First-principles data

Nd2Co2Al in Immm was studied in DFT-r2SCAN, where its D_calc equals 7.01 g/cc, its formation energy ΔEcp relative to the most competing phases equals 76 meV per atom and its total DOS at the Fermi energy equals 0.56 per eV per atom.